DFT (r2SCAN) predicts that interstitial Ni (Niᵢ) diffusion in HfB₂ [P6/mmm] has a local magnetic moment on Ni in the most stable configuration of 0 Bohr magnetons, a defect relaxation volume in the ground state of 20.9 Å³ and a nearest nickel-boron separation in the lowest-energy state of 1.93 Å.

DFT (r2SCAN) predicts that the Ni-F pair (Ni on Cu's site and F on Cu's site) in Cu [Fm-3m] (108-site supercell, 3.00 Å apart, on lattice sites 2.53 Å apart, sharing no host neighbours) has a Ni site moment, m(Ni) of 0.00 Bohr magnetons and a F site moment, m(F) of 0.00 Bohr magnetons.